RbSmS2 (R-3m) by r2SCAN+rVV10 (remark: 4f moments left out) => magnetic moment 0.0 μB per atom
La2NBr (No. 194) by r2SCAN meta-GGA => magnetic moment 0.0 μB per atom
Mg3(PO4)2-III by r2SCAN meta-GGA => magnetic moment 0.0 μB per atom
RhCuAl2 (No. 225) by r2SCAN meta-GGA => magnetic moment 0.0 μB per atom
Li16CuFe8B7O32 (No. 5) by HSE06 hybrid DFT (remark: the magnetic order is undecided) => magnetic moment 0.1 μB per atom
Fe6AlGe (No. 166) by r2SCAN meta-GGA => magnetic moment 1.8 μB per atom
Mg6Bi2PN (Fm-3m) by r2SCAN meta-GGA => magnetic moment 0.0 μB per atom
MgGa2GeN4 (No. 31) by HSE06 hybrid DFT => magnetic moment 0.0 μB per atom
ScHf2N3 (No. 164) by revTPSS => magnetic moment 0.0 μB per atom
SnVO4 (I41md) by r2SCAN+U => magnetic moment 0.0 μB per atom
CoHF3 (Pnma) by r2SCAN+U (remark: the magnetic order is undecided) => magnetic moment 0.0 μB per atom
Pr2N (No. 166) by r2SCAN meta-GGA (remark: 4f moments left out) => magnetic moment 0.2 μB per atom